Simulation summary

1. TiZnBi in I4/mmm, under +5.4% shear between [110] and [001]: AM05 calculated bandgap 0.00 eV